Calculations on MgCdZn2O4 (space group P3m1) with DFT-PBEsol yield a formation enthalpy of -1.64 eV atom⁻¹.
Calculations on tetragonal MoN4Ti2Zr (space group P4/mmm, tetragonal) with MACE-MPA-0 (machine-learned potential) yield a stiffness matrix element C44 of 64.19 GPa.
In experiments on unstrained Ge2InSbTe5 (trigonal, P-3m1), the density is 6.4356 g/cm³ (X-ray density from lattice parameters). Calculations on trigonal Ge2InSbTe5 (space group P3m1, trigonal) (-0.5% [11-20] uniaxial strain) with rev-vdW-DF2 yield an a of 4.242 angstrom, a cell length c of 17.26 angstrom, a density of 6.316 g/cm³, a ⟨dNN⟩ of 2.931 angstrom, a shortest center-to-vertex distance in the In coordination polyhedron of 2.930 angstrom and a longest In–neighbour distance in the first coordination sphere of 3.138 angstrom.
With DFT-PBE, we obtain for cubic ordered In0.75Ga0.25Sb (space group P-43m, cubic) (remark: doubtful; without LO-TO splitting) a highest Γ-point phonon frequency of 176 cm⁻¹.
Calculations on naquite (FeSi) (under biaxial strain of -1% in the (111) plane) with r2SCAN+rVV10 yield a strain-induced change in total energy of 3.849 meV per atom and a ⟨σ∥⟩ (tension positive) of -5.769 GPa.
With HSE06@PBE, we obtain for Li8PbO6 (space group R-3) a theoretical band gap Eg of 3.76 eV.
With GFN1-xTB (tight binding), we obtain for rhombohedral Ge5Si9 (space group R3m, rhombohedral) (remark: doubtful: the gap is so narrow that the bands may be inverted) a directionally averaged hole effective mass (harmonic mean) of 0.227 m0.
With DFT-PBEsol, we obtain for a free-standing 2D crystal of FeS a density of electronic states g(E) within roughly 0.2 eV on either side of the Fermi level of 0.503 states/eV per atom.
When O2Si (amorphous) is measured, the electron mass is 0.5 m_e (film, tunnelling effective mass, thermally grown thin oxide, Fowler-Nordheim tunnelling). With DFT-PBEsol, we obtain for orthorhombic tridymite (O2Si) (space group C2221, orthorhombic) (-1.5% [010] uniaxial strain) a me* of 0.55 m0.
With TPSS, we obtain for cubic Mo3Ta (space group Pm-3n, cubic) a theoretical band gap Eg of 0.00 eV.
Calculations on trigonal ordered WSe0.5Te1.5 (space group P3m1, trigonal) (under 1.5 GPa pressure) with DFT (LDA) yield an atomic volume of 22.0 Å3/atom.
Calculations on trigonal ordered MgBr1.5I0.5 (space group P3m1, trigonal) (under 2 GPa pressure) with HSE06@PBE yield a theoretical direct gap Eg,dir of 4.046 eV.
Calculations on orthorhombic Mg2O3Zn (space group Pmmm, orthorhombic) (under 6 GPa pressure) with GW (G0W0 from PBE) yield a theoretical direct gap Eg,dir of 4.908 eV.
Calculations on NbPbS2 (space group P63/mmc) with DFT-r2SCAN yield a formation enthalpy of -1.06 eV atom⁻¹.
With MACE-MPA-0 (machine-learned potential), we obtain for rhombohedral ordered Sn0.1Si0.4Ge0.5 (space group R3m, rhombohedral) (under biaxial strain of -2% in the (11-20) plane) an atomic volume of 22.5 Å3/atom.
Calculations on wurtzite MgTe (starting prototype: wurtzite) with DFT-PBE yield a softest optical mode frequency at q = 0 (negative if unstable) of 39.29 cm⁻¹ and a direction-averaged optical dielectric constant of 5.481.
Calculations on trigonal MoN2Zr (space group P-3m1, trigonal) (under 7.5 GPa pressure) with DFT-PBEsol yield a relative volume variation of -2.343 %.
With WC, we obtain for monoclinic LiS2Sb (space group C2/c, monoclinic) an energy relative to the P3m1 phase of -133.3 meV per atom.
Calculations on In2GaAlSb4 (space group Pmm2) with PET-MAD-S 1.6 (machine-learned potential) yield a θD from elastic constants of 219.4 K.
With DFT-PBEsol, we obtain for trigonal MoN2Nb (space group P-3m1, trigonal) (under 15 GPa pressure) an atomic volume of 9.8 Å3/atom.
Calculations on SiGeSeS3 (space group P1) with DFT-PBE yield a formation enthalpy of -0.45 eV atom⁻¹.
Calculations on orthorhombic ReW (space group Cmmm, orthorhombic) ((100) plane strained biaxially by +2%, remaining dimensions unchanged) with SevenNet-l3i5 (machine-learned potential) (remark: without LO-TO splitting) yield a highest Γ-point phonon frequency of 193 cm⁻¹.
Calculations on hexagonal ordered W0.5Mo0.5N (space group P63/mmc, hexagonal) ((0001) plane strained biaxially by +3%, remaining dimensions unchanged) with rSCAN yield a density of electronic states g(E) within roughly 0.2 eV on either side of the Fermi level of 0.369 states/eV per atom.
With DFT-HSE06, we obtain for rhombohedral GeS2Sb2Te2 (space group R3m, rhombohedral) (lattice parameters set to SnSb2S2Te2 values) (remark: doubtful: the step to a band edge, which was taken from another method's bands, may not hold here) a theoretical direct gap Eg,dir of 0.231 eV.